Calculated properties

With PBEsol on rescaled r2SCAN geometries, we obtain for TiSi₂ (Fddd) (lattice parameters ordered a < b < c) (remark: not checked against measurements) an area-normalized bulk ballistic conductance G_bal/A along [010] at 300 K of 0.597 ×10¹⁵ S/m².
With scalar-relativistic ωB97M-V, we obtain for a pair of neutral F and Zn atoms in vacuum (lowest-energy electronic solution found, classical scattering integral over the repulsive part of the pair potential, energy as E_CM) (remark: not checked against measurements) a cross section for momentum transfer at an energy of 100 eV of 2.44 Å², a cross section for momentum transfer at an energy of 300 eV of 1.40 Å², a cross section for momentum transfer at an energy of 1000 eV of 0.665 Å² and a cross section for momentum transfer at an energy of 3000 eV of 0.306 Å².